| compound | space group | system | theory | remark | result |
|---|---|---|---|---|---|
| Si | Fd-3m | interstitial-type Frank partial dislocation, Burgers vector 1/3⟨111⟩, line along ⟨110⟩, fault plane (111), core structure: 5/7 ring, with every atom fourfold, dipole array with cores 19 Å apart | HSE06 on r2SCAN geometries | this method missed its lab check | energy of the highest occupied state above the bulk valence band maximum, for a bulk band gap of 1.15 eV 0.19 eV; energy of the lowest empty state with respect to the top of the bulk valence band, at a bulk energy gap of 1.15 eV 0.80 eV |
| Cd1 Te1 | F-43m | full 60° dislocation, Burgers vector 1/2⟨110⟩, line along ⟨110⟩, glide plane (111), core structure: glide set, with a 5/7 ring and a single period, dipole array with cores 22 Å apart | HSE06 on r2SCAN geometries | this method missed its lab check | E_HOMO − E_VBM(bulk) over both dislocation cores, with bulk Eg = 1.52 eV 0.83 eV; lowest empty electronic level of the two cores, referenced to the bulk Ev (Eg,bulk = 1.52 eV) 1.44 eV |
| B1 N1 | F-43m | Shockley partial with its Burgers vector at 30° to the dislocation line, Burgers vector b = 1/6⟨112⟩, ξ = ⟨110⟩, glide on (111), lowest-energy core configuration among those tried, dipole supercell, d_core–core = 12 Å | r2SCAN | the same calculation in HSE06 missed its lab check; the cell has little or no gap, so it may not be converged; bands overlap or are partly filled | E_HOMO − E_VBM(bulk) over both dislocation cores, with bulk Eg = 5.0 eV 2.00 eV; lowest empty electronic level of the two cores, referenced to the bulk Ev (Eg,bulk = 5.0 eV) 1.98 eV |
| Ga1 P1 | F-43m | negative Frank partial dislocation, Burgers vector 1/3⟨111⟩, line along ⟨110⟩, fault plane (111), core structure: 5/7 ring, with every atom fourfold, dipole array with cores 16 Å apart | HSE06 on r2SCAN geometries | this method missed its lab check; the cell has little or no gap, so it may not be converged; bands overlap or are partly filled | E_HOMO − E_VBM(bulk) over both dislocation cores, with bulk Eg = 2.23 eV 1.12 eV; lowest empty electronic level of the two cores, referenced to the bulk Ev (Eg,bulk = 2.23 eV) 1.15 eV |
| Ga1 N1 | P6_3mc | perfect screw dislocation on the (0001) basal plane, Burgers vector 1/3⟨11-20⟩, line along ⟨11-20⟩, core structure: glide set, reconstructed with a double period, dipole array with cores 16 Å apart | r2SCAN | the same calculation in HSE06 missed its lab check | energy of the highest occupied state above the bulk valence band maximum, for a bulk band gap of 2.37 eV 0.66 eV; energy of the lowest empty state with respect to the top of the bulk valence band, at a bulk energy gap of 2.37 eV 2.34 eV |
| B1 P1 | F-43m | screw-oriented perfect dislocation, Burgers vector 1/2⟨110⟩, line along ⟨110⟩, core structure: glide set, reconstructed with a double period, dipole array with cores 16 Å apart | dielectric-dependent r2SCAN hybrid on r2SCAN geometries | the same calculation in HSE06 missed its lab check | energy of the highest occupied state above the bulk valence band maximum, for a bulk band gap of 2.0 eV 0.17 eV; energy of the lowest empty state with respect to the top of the bulk valence band, at a bulk energy gap of 2.0 eV 1.70 eV |
| As1 In1 | F-43m | screw-oriented perfect dislocation, Burgers vector 1/2⟨110⟩, line along ⟨110⟩, core structure: glide set, reconstructed with a double period, dipole array with cores 21 Å apart | LAK on r2SCAN geometries | the same calculation in HSE06 missed its lab check | energy of the highest occupied state above the bulk valence band maximum, for a bulk band gap of 0.26 eV 0.08 eV; energy of the lowest empty state with respect to the top of the bulk valence band, at a bulk energy gap of 0.26 eV 0.30 eV |
| Al1 As1 | F-43m | full 60° dislocation, Burgers vector 1/2⟨110⟩, line along ⟨110⟩, glide plane (111), core structure: glide set, with a 5/7 ring and a single period, dipole array with cores 20 Å apart | dielectric-dependent r2SCAN hybrid on r2SCAN geometries | the same calculation in HSE06 missed its lab check | E_HOMO − E_VBM(bulk) over both dislocation cores, with bulk Eg = 2.35 eV 0.44 eV; lowest empty electronic level of the two cores, referenced to the bulk Ev (Eg,bulk = 2.35 eV) 1.89 eV |
| In1 N1 | P6_3mc | threading mixed dislocation (TMD), 1/3⟨11-23⟩ dislocation on (1-100), line parallel to [0001], energetically preferred core among those found, dipole separation 19 Å | r2SCAN | the same calculation in HSE06 missed its lab check; the cell has little or no gap, so it may not be converged | E_HOMO − E_VBM(bulk) over both dislocation cores, with bulk Eg = 0.08 eV 0.28 eV; lowest empty electronic level of the two cores, referenced to the bulk Ev (Eg,bulk = 0.08 eV) 0.31 eV |
| InP | F-43m | perfect screw dislocation, Burgers vector 1/2⟨110⟩, line along ⟨110⟩, core structure: glide set, reconstructed with a double period, dipole array with cores 20 Å apart | r2SCAN | the same calculation in HSE06 missed its lab check | energy of the highest occupied state above the bulk valence band maximum, for a bulk band gap of 1.03 eV 0.13 eV; energy of the lowest empty state with respect to the top of the bulk valence band, at a bulk energy gap of 1.03 eV 0.93 eV |
| C1 Si1 | F-43m | Shockley partial with its Burgers vector at 90° to the dislocation line, Burgers vector 1/6⟨112⟩, line along ⟨110⟩, glide plane (111), core structure: glide set, with the double-period reconstruction, dipole array with cores 15 Å apart | dielectric-dependent r2SCAN hybrid on r2SCAN geometries | the same calculation in HSE06 missed its lab check | E_HOMO − E_VBM(bulk) over both dislocation cores, with bulk Eg = 2.6 eV 0.56 eV; lowest empty electronic level of the two cores, referenced to the bulk Ev (Eg,bulk = 2.6 eV) 2.66 eV |
| As1 B1 | F-43m | interstitial-type Frank partial dislocation, b = 1/3⟨111⟩, line direction ⟨110⟩, stacking fault on (111), lowest-energy core structure found, dislocation dipole array with core separation 17 Å | dielectric-dependent r2SCAN hybrid on r2SCAN geometries | the same calculation in HSE06 missed its lab check; the cell has little or no gap, so it may not be converged | E_HOMO − E_VBM(bulk) over both dislocation cores, with bulk Eg = 1.9 eV 0.78 eV; lowest empty electronic level of the two cores, referenced to the bulk Ev (Eg,bulk = 1.9 eV) 1.24 eV |
| Se1 Zn1 | F-43m | screw-oriented perfect dislocation, Burgers vector 1/2⟨110⟩, line along ⟨110⟩, core structure: shuffle set, in the middle of a six-membered ring, dipole array with cores 20 Å apart | HSE06 on r2SCAN geometries | this method missed its lab check | energy of the highest occupied state above the bulk valence band maximum, for a bulk band gap of 2.42 eV 0.14 eV; energy of the lowest empty state with respect to the top of the bulk valence band, at a bulk energy gap of 2.42 eV 2.26 eV |
| S1 Zn1 | F-43m | Shockley partial with its Burgers vector at 90° to the dislocation line, Burgers vector b = 1/6⟨112⟩, ξ = ⟨110⟩, glide on (111), lowest-energy core configuration among those tried, dipole supercell, d_core–core = 18 Å | r2SCAN | the same calculation in HSE06 missed its lab check | E_HOMO − E_VBM(bulk) over both dislocation cores, with bulk Eg = 2.71 eV 1.61 eV; lowest empty electronic level of the two cores, referenced to the bulk Ev (Eg,bulk = 2.71 eV) 2.13 eV |
| As1 Ga1 | F-43m | Lomer dislocation, Burgers vector 1/2⟨110⟩, line along ⟨110⟩, glide plane (001), core structure: 5/7 ring, dipole array with cores 20 Å apart | HSE06 on r2SCAN geometries | this method missed its lab check; the crystal between the cell's cores is strongly sheared | E_HOMO − E_VBM(bulk) over both dislocation cores, with bulk Eg = 1.36 eV 0.28 eV; lowest empty electronic level of the two cores, referenced to the bulk Ev (Eg,bulk = 1.36 eV) 0.68 eV |
| C | Fd-3m | 90° Shockley partial, Burgers vector 1/6⟨112⟩, line along ⟨110⟩, glide plane (111), core structure: glide set, with the single-period reconstruction, dipole array with cores 12 Å apart | dielectric-dependent r2SCAN hybrid on r2SCAN geometries | the same calculation in HSE06 missed its lab check | energy of the highest occupied state above the bulk valence band maximum, for a bulk band gap of 5.59 eV 0.03 eV; energy of the lowest empty state with respect to the top of the bulk valence band, at a bulk energy gap of 5.59 eV 5.00 eV |